When a cotunnite-type MnF2(001) slab (film thickness 13.7 Å) is calculated with vdW-DF2 (remark: not the ground state), the net spin moment is 1.67 μ_B/atom.
We ran HSE12+SOC on a Zn5Se2Te3(100) slab [Imm2] (film thickness 4.2 Å) and found that its calculated lowest direct band-gap energy E_dir is 3.513 eV.